DFT results

Task: estimate the ωB97M-V/SMD//B3LYP-D4 result for the second transition state in the aqueous cleavage of the Si-O bond of Si(OH)F2-OH by two HF (3 further explicit waters, etchant at 1 mol/L, its parts already together, associative path; at this point: H transfer).
Answer: Wiberg index of the scissile Si–O bond to the leaving group 0.61, charge of the central Si in Knizia's intrinsic atomic orbital scheme 2.04 e and IAO charge on the leaving O -0.78 e